When the etch step (*Ge)Ge(OH)3 + H2O(g) + NH3(g) → *GeH + Ge(OH)4(g) + NH3(g) (H2O breaking the last Ge-Ge back bond, with NH3 as the proton's relay; once the site has reacted with 2 H2O) on Ge(100)(2×1) with two H atoms per dimer (one on each Ge) (simulation box with 1.28 nm² in-plane area) is calculated with r2SCAN+rVV10 (remark: not checked against measurements; may include the relief of strain in an etched pit), the energy of the separated products relative to the separated reactants is 0.28 eV, the ΔE (separated reactants → adsorbed products) is -0.37 eV and the E(both gaseous products desorbed) − E(both adsorbed) is 0.65 eV. When the reaction O-Zr(NMe2)3* + O → O-Zr(NMe2)2(NMeCH2)* + OH (hydrogen abstraction by a radical; following O-H* + Zr(NMe2)4 → O-Zr(NMe2)3* + HNMe2; the grafted Zr is bonded to two O of the surface) on hydroxylated ZrO₂(1̄11) of the monoclinic phase, with 4.5 bridging OH groups per nm² (simulation box cross-sectional area: 1.33 nm2) is calculated with r2SCAN+rVV10 (remark: not checked against measurements), the energy of the separated products relative to the separated reactants is -0.84 eV. When the reaction Al(CH3CH(CH2)CH3)3Cl* → Al(CH3CH(CH2)CH3)3* + Cl* on Al-terminated NiAl(100) is calculated with RPBE//rev-vdW-DF2 (remark: this method puts whole depositions too far uphill), the reaction energy E_rxn, non-interacting separate adsorbates is -0.08 eV. When the reaction Me-amd* → CH3CNCH3* + CH3N* on Sc/Si-terminated ScSi(010) (axes c < a < b) (Me-amd: N,N'-dimethylacetamidinate) is calculated with rev-vdW-DF2 (remark: not checked against measurements), the reaction energy E_rxn, non-interacting separate adsorbates is 0.76 eV.